r²SCAN+rVV10 gives the reaction P=O + HCl → P(Cl)-OH of one molecule with one P=O bond in Si32P4O74 model of phosphosilicate glass with one phosphorus atom per eight silicon atoms (at one 1.45 Å bond picked as typical, with the attacked P bonded to O at 1.45, O at 1.57, O at 1.57 and O at 1.58 Å, and the double bond's O to 1 P, in the product) (remark: the glass is a bond-switching model) a Bader charge on the attacked P atom of 3.59 e, a net Bader charge on the double-bond oxygen of -1.38 e, a QTAIM charge of the molecule's Cl atom of -0.59 e and a Bader charge q(H) of the transferred atom of 0.65 e.